Computed values

With transition-state theory with Eckart tunneling on ωB97M-V//ωB97X-D3(BJ), we obtain for oxygen atom transfer between RuH2(PF3)3 and N2O to give RuH2(O)(PF3)3 and N2 in the gas phase (remark: this method missed its lab check on rates; needs a change of spin, so may be far slower; a far lower saddle may exist) a log10 k (k in cm³ molecule⁻¹ s⁻¹, 100 °C, singlet path, high-pressure limit) of -29.4, a log10 k (k in cm³ molecule⁻¹ s⁻¹, 200 °C, singlet path, high-pressure limit) of -26.0, a log10 k (k in cm³ molecule⁻¹ s⁻¹, 300 °C, singlet path, high-pressure limit) of -23.7 and a log10 k (k in cm³ molecule⁻¹ s⁻¹, 400 °C, singlet path, high-pressure limit) of -22.0.

Calculations on the homogeneous gas-phase protolytic reaction between B(CH3)2(NH2) and NH3 producing B(CH3)(NH2)2 and CH4 with transition-state theory with Eckart tunneling on PW6B95-D3(BJ)//ωB97X-D3(BJ) (remark: the same calculation in ωB97M-V missed its lab check on rates) yield a log10(k∞/cm³ molecule⁻¹ s⁻¹) at 100 °C of -36.8, a log10(k∞/cm³ molecule⁻¹ s⁻¹) at 200 °C of -32.0, a log10(k∞/cm³ molecule⁻¹ s⁻¹) at 300 °C of -28.7 and a log10(k∞/cm³ molecule⁻¹ s⁻¹) at 400 °C of -26.3.

Calculations on the gas-phase ligand exchange TiCpCl3 + AlCl3 → TiCl4 + AlCpCl2 with transition-state theory with Eckart tunneling on PBE0-D3(BJ)//ωB97X-D3(BJ) (remark: not checked against measurements) yield a log10(k∞/cm³ molecule⁻¹ s⁻¹) at 100 °C of -27.0, a log10(k∞/cm³ molecule⁻¹ s⁻¹) at 200 °C of -24.7, a log10(k∞/cm³ molecule⁻¹ s⁻¹) at 300 °C of -23.2 and a log10(k∞/cm³ molecule⁻¹ s⁻¹) at 400 °C of -22.1.

With transition-state theory with Eckart tunneling on PW6B95-D3(BJ)//ωB97X-D3(BJ), we obtain for the gas-phase abstraction pathway from Si(CH3)4 + Cl to Si(CH2)(CH3)3 + HCl a log10(k∞/cm³ molecule⁻¹ s⁻¹) at 100 °C of -9.4, a log10(k∞/cm³ molecule⁻¹ s⁻¹) at 200 °C of -9.4, a log10(k∞/cm³ molecule⁻¹ s⁻¹) at 300 °C of -9.4 and a log10(k∞/cm³ molecule⁻¹ s⁻¹) at 400 °C of -9.5.

With transition-state theory with Eckart tunneling on CCSD(T)//ωB97X-D3(BJ), we obtain for the gas-phase protolysis Ta(CH3)3Cl2 + HBr → Ta(CH3)2BrCl2 + CH4 (remark: the same calculation in ωB97M-V missed its lab check on rates; its basis overbinds saddles with such heavy atoms, so the barrier is probably too low) a log10(k∞/cm³ molecule⁻¹ s⁻¹) at 100 °C of -17.5, a log10(k∞/cm³ molecule⁻¹ s⁻¹) at 200 °C of -16.6, a log10(k∞/cm³ molecule⁻¹ s⁻¹) at 300 °C of -16.0 and a log10(k∞/cm³ molecule⁻¹ s⁻¹) at 400 °C of -15.6.

Calculations on the gas-phase silylation reaction Mo(CH2CHCH2)4 + SiH4 → Mo(CH2CHCH2)3(SiH3) + CH3CHCH2 with transition-state theory with Eckart tunneling on PW6B95-D3(BJ)//ωB97X-D3(BJ) (remark: not checked against measurements; part of the path wasn't followed, so the barrier may be higher) yield a log10(k∞/cm³ molecule⁻¹ s⁻¹) at 100 °C of -27.2, a log10(k∞/cm³ molecule⁻¹ s⁻¹) at 200 °C of -24.1, a log10(k∞/cm³ molecule⁻¹ s⁻¹) at 300 °C of -22.1 and a log10(k∞/cm³ molecule⁻¹ s⁻¹) at 400 °C of -20.6.

Calculations on the gas-phase reaction MoH2Cp2 + TiCl4 → MoHCp2Cl + TiHCl3 with transition-state theory with Eckart tunneling on PW6B95-D3(BJ)//ωB97X-D3(BJ) (remark: not checked against measurements) yield a log10(k∞/cm³ molecule⁻¹ s⁻¹) at 100 °C of -25.3, a log10(k∞/cm³ molecule⁻¹ s⁻¹) at 200 °C of -23.2, a log10(k∞/cm³ molecule⁻¹ s⁻¹) at 300 °C of -21.8 and a log10(k∞/cm³ molecule⁻¹ s⁻¹) at 400 °C of -20.9.

With transition-state theory with Eckart tunneling on PW6B95-D3(BJ)//ωB97X-D3(BJ), we obtain for the gas-phase protolysis Ru(CH2CHCH2)2(cod) + HCOOH → Ru(CH2CHCH2)(HCOO)(cod) + CH3CHCH2 (cod: 1,5-cyclooctadiene) (remark: the same calculation in ωB97M-V missed its lab check on rates; part of the path wasn't followed, so the barrier may be higher; a far lower saddle may exist) a log10(k∞/cm³ molecule⁻¹ s⁻¹) at 100 °C of -21.0, a log10(k∞/cm³ molecule⁻¹ s⁻¹) at 200 °C of -19.7, a log10(k∞/cm³ molecule⁻¹ s⁻¹) at 300 °C of -18.8 and a log10(k∞/cm³ molecule⁻¹ s⁻¹) at 400 °C of -18.2.

Calculations on the gas-phase ligand exchange MoI4 + SiCl4 → MoClI3 + SiCl3I with transition-state theory with Eckart tunneling on PBE0-D3(BJ)//ωB97X-D3(BJ) (remark: not checked against measurements) yield a log10(k∞/cm³ molecule⁻¹ s⁻¹) at 100 °C of -28.4, a log10(k∞/cm³ molecule⁻¹ s⁻¹) at 200 °C of -25.5, a log10(k∞/cm³ molecule⁻¹ s⁻¹) at 300 °C of -23.6 and a log10(k∞/cm³ molecule⁻¹ s⁻¹) at 400 °C of -22.2.

With transition-state theory with Eckart tunneling on ωB97M-V//ωB97X-D3(BJ), we obtain for the metathesis reaction RhCl3 + SiH(CH3)3 → RhHCl2 + SiCl(CH3)3 in the gas phase (remark: not checked against measurements; in ωB97M-V at 300 °C it's limited by collisions, so only an upper bound; a ground state's spin is unsure; needs a change of spin, so may be far slower; overstated, as the saddle lies below the reactants) a log10 k (k in cm³ molecule⁻¹ s⁻¹, 100 °C, singlet path, high-pressure limit) of -9.5, a log10 k (k in cm³ molecule⁻¹ s⁻¹, 200 °C, singlet path, high-pressure limit) of -9.5, a log10 k (k in cm³ molecule⁻¹ s⁻¹, 300 °C, singlet path, high-pressure limit) of -9.4 and a log10 k (k in cm³ molecule⁻¹ s⁻¹, 400 °C, singlet path, high-pressure limit) of -9.4.

With transition-state theory with Eckart tunneling on PW6B95-D3(BJ)//ωB97X-D3(BJ), we obtain for the gas-phase protolysis MoF6 + CH3SH → Mo(CH3S)F5 + HF (remark: the same calculation in ωB97M-V missed its lab check on rates) a log10(k∞/cm³ molecule⁻¹ s⁻¹) at 100 °C of -22.3, a log10(k∞/cm³ molecule⁻¹ s⁻¹) at 200 °C of -20.6, a log10(k∞/cm³ molecule⁻¹ s⁻¹) at 300 °C of -19.4 and a log10(k∞/cm³ molecule⁻¹ s⁻¹) at 400 °C of -18.6.

Calculations on the gas-phase reaction Hf(N(CH3)2)3Cp + cyclo[CH2SiH2CH2SiH2] → Hf(CH2SiH2CH2SiH2(cyclo[CHCHCHCHCH]))(N(CH3)2)3 (second reactant: a molecular model of a carbosilane ring of two Si; surface modeled: a low-k organosilicate) with transition-state theory with Eckart tunneling on r2SCAN-D4//ωB97X-D3(BJ) (remark: not checked against measurements; another of the model's groups binds in the highest saddle, which may lie too low) yield a log10(k∞/cm³ molecule⁻¹ s⁻¹) at 100 °C of -42.5, a log10(k∞/cm³ molecule⁻¹ s⁻¹) at 200 °C of -36.9, a log10(k∞/cm³ molecule⁻¹ s⁻¹) at 300 °C of -33.2 and a log10(k∞/cm³ molecule⁻¹ s⁻¹) at 400 °C of -30.5.

With transition-state theory with Eckart tunneling on r2SCAN-D4//ωB97X-D3(BJ), we obtain for the homogeneous gas-phase protolytic reaction between Si(OCH3)4 and CH3SH producing Si(OCH3)3(SCH3) and CH3OH (remark: the same calculation in ωB97M-V missed its lab check on rates) a log10(k∞/cm³ molecule⁻¹ s⁻¹) at 100 °C of -32.1, a log10(k∞/cm³ molecule⁻¹ s⁻¹) at 200 °C of -28.5, a log10(k∞/cm³ molecule⁻¹ s⁻¹) at 300 °C of -26.0 and a log10(k∞/cm³ molecule⁻¹ s⁻¹) at 400 °C of -24.3.

With transition-state theory with Eckart tunneling on PBE0-D3(BJ)//ωB97X-D3(BJ), we obtain for the metathesis reaction BBr3 + Al(CH3)2Cl → BBr2Cl + Al(CH3)2Br in the gas phase (remark: not checked against measurements; overstated, as the saddle lies below the reactants) a log10(k∞/cm³ molecule⁻¹ s⁻¹) at 100 °C of -12.1, a log10(k∞/cm³ molecule⁻¹ s⁻¹) at 200 °C of -12.7, a log10(k∞/cm³ molecule⁻¹ s⁻¹) at 300 °C of -13.1 and a log10(k∞/cm³ molecule⁻¹ s⁻¹) at 400 °C of -13.4.

With transition-state theory with Eckart tunneling on ωB97M-V//ωB97X-D3(BJ), we obtain for the gas-phase reaction HfCp2Cl2 + Si(OSiH3)3 → HfCp2Cl + SiCl(OSiH3)3 (second reactant: a molecular model of an E′ centre, which is a threefold Si with an unpaired electron; surface modeled: silica) (remark: not checked against measurements; strong spin-orbit coupling is left out) a log10(k∞/cm³ molecule⁻¹ s⁻¹) at 100 °C of -18.9, a log10(k∞/cm³ molecule⁻¹ s⁻¹) at 200 °C of -18.5, a log10(k∞/cm³ molecule⁻¹ s⁻¹) at 300 °C of -18.2 and a log10(k∞/cm³ molecule⁻¹ s⁻¹) at 400 °C of -18.0.

Calculations on the addition channel of the gas-phase MoOCl3 + Si2H6 reaction leading to Mo(SiH3O)(SiH3)Cl3 with transition-state theory with Eckart tunneling on CCSD(T)//ωB97X-D3(BJ) (ωB97X-V for some structures) (remark: not checked against measurements; may be far slower at low pressure; its basis overbinds saddles with such heavy atoms, so the barrier is probably too low) yield a log10(k∞/cm³ molecule⁻¹ s⁻¹) at 100 °C of -26.9, a log10(k∞/cm³ molecule⁻¹ s⁻¹) at 200 °C of -24.5, a log10(k∞/cm³ molecule⁻¹ s⁻¹) at 300 °C of -22.9 and a log10(k∞/cm³ molecule⁻¹ s⁻¹) at 400 °C of -21.7.

With transition-state theory with Eckart tunneling on ωB97M-V//ωB97X-D3(BJ), we obtain for the metathesis reaction B(CH3)3 + GeH4 → BH(CH3)2 + GeH3CH3 in the gas phase (remark: not checked against measurements) a log10(k∞/cm³ molecule⁻¹ s⁻¹) at 100 °C of -34.6, a log10(k∞/cm³ molecule⁻¹ s⁻¹) at 200 °C of -30.2, a log10(k∞/cm³ molecule⁻¹ s⁻¹) at 300 °C of -27.3 and a log10(k∞/cm³ molecule⁻¹ s⁻¹) at 400 °C of -25.3.

Calculations on the metathesis reaction NiCl2 + SiH(CH3)3 → NiHCl + SiCl(CH3)3 in the gas phase with transition-state theory with Eckart tunneling on PBE0-D3(BJ)//ωB97X-D3(BJ) (remark: not checked against measurements) yield a log10(k∞/cm³ molecule⁻¹ s⁻¹) at 100 °C of -17.3, a log10(k∞/cm³ molecule⁻¹ s⁻¹) at 200 °C of -16.5, a log10(k∞/cm³ molecule⁻¹ s⁻¹) at 300 °C of -16.0 and a log10(k∞/cm³ molecule⁻¹ s⁻¹) at 400 °C of -15.6.

Calculations on the gas-phase ligand exchange AlHF2 + SiH4 → AlH2F + SiH3F with transition-state theory with Eckart tunneling on PBE0-D3(BJ)//ωB97X-D3(BJ) (remark: not checked against measurements) yield a log10(k∞/cm³ molecule⁻¹ s⁻¹) at 100 °C of -19.7, a log10(k∞/cm³ molecule⁻¹ s⁻¹) at 200 °C of -18.2, a log10(k∞/cm³ molecule⁻¹ s⁻¹) at 300 °C of -17.3 and a log10(k∞/cm³ molecule⁻¹ s⁻¹) at 400 °C of -16.6.

Calculations on the gas-phase ligand exchange SiH2I2 + Al(N(CH3)2)3 → SiH2IN(CH3)2 + Al(N(CH3)2)2I with transition-state theory with Eckart tunneling on PBE0-D3(BJ)//ωB97X-D3(BJ) (remark: not checked against measurements; overstated, as the saddle lies below the reactants) yield a log10(k∞/cm³ molecule⁻¹ s⁻¹) at 100 °C of -14.6, a log10(k∞/cm³ molecule⁻¹ s⁻¹) at 200 °C of -14.9, a log10(k∞/cm³ molecule⁻¹ s⁻¹) at 300 °C of -15.0 and a log10(k∞/cm³ molecule⁻¹ s⁻¹) at 400 °C of -15.1.

Calculations on the gas-phase protolysis BCl2OH + H2O → BCl(OH)2 + HCl with transition-state theory with Eckart tunneling on ωB97M-V//ωB97X-D3(BJ) (remark: this method missed its lab check on rates) yield a log10(k∞/cm³ molecule⁻¹ s⁻¹) at 100 °C of -19.9, a log10(k∞/cm³ molecule⁻¹ s⁻¹) at 200 °C of -18.6, a log10(k∞/cm³ molecule⁻¹ s⁻¹) at 300 °C of -17.7 and a log10(k∞/cm³ molecule⁻¹ s⁻¹) at 400 °C of -17.0.

Calculations on the gas-phase oxidative addition Pt(acac)2 + N2H4 → Pt(acac)2(NH2)2 (acac: acetylacetonate) with transition-state theory with Eckart tunneling on PBE0-D3(BJ)//ωB97X-D3(BJ) (remark: the same calculation in ωB97M-V missed its lab check on rates; spin-contaminated; may be far slower at low pressure) yield a log10(k∞/cm³ molecule⁻¹ s⁻¹) at 100 °C of -46.4, a log10(k∞/cm³ molecule⁻¹ s⁻¹) at 200 °C of -39.4, a log10(k∞/cm³ molecule⁻¹ s⁻¹) at 300 °C of -34.9 and a log10(k∞/cm³ molecule⁻¹ s⁻¹) at 400 °C of -31.6.

Calculations on the gas-phase abstraction Mo(PhMe)2 + H → Mo(cyclo[C(CH2)CHCHCHCHCH])(PhMe) + H2 with transition-state theory with Eckart tunneling on PW6B95-D3(BJ)//ωB97X-D3(BJ) (remark: not checked against measurements) yield a log10(k∞/cm³ molecule⁻¹ s⁻¹) at 100 °C of -13.2, a log10(k∞/cm³ molecule⁻¹ s⁻¹) at 200 °C of -12.7, a log10(k∞/cm³ molecule⁻¹ s⁻¹) at 300 °C of -12.3 and a log10(k∞/cm³ molecule⁻¹ s⁻¹) at 400 °C of -12.0.

Calculations on the homogeneous gas-phase protolytic reaction between Hf(CH3O)3(OH) and H2O producing Hf(CH3O)2(OH)2 and CH3OH with transition-state theory with Eckart tunneling on ωB97M-V//ωB97X-D3(BJ) (remark: this method missed its lab check on rates; overstated, as the saddle lies below the reactants) yield a log10(k∞/cm³ molecule⁻¹ s⁻¹) at 100 °C of -12.6, a log10(k∞/cm³ molecule⁻¹ s⁻¹) at 200 °C of -12.8, a log10(k∞/cm³ molecule⁻¹ s⁻¹) at 300 °C of -12.9 and a log10(k∞/cm³ molecule⁻¹ s⁻¹) at 400 °C of -12.9.

With transition-state theory with Eckart tunneling on CCSD(T)//ωB97X-D3(BJ), we obtain for the gas-phase ligand exchange WOF4 + GeH4 → WH(O)F3 + GeH3F (remark: not checked against measurements; its basis overbinds saddles with such heavy atoms, so the barrier is probably too low) a log10(k∞/cm³ molecule⁻¹ s⁻¹) at 100 °C of -28.4, a log10(k∞/cm³ molecule⁻¹ s⁻¹) at 200 °C of -25.2, a log10(k∞/cm³ molecule⁻¹ s⁻¹) at 300 °C of -23.1 and a log10(k∞/cm³ molecule⁻¹ s⁻¹) at 400 °C of -21.5.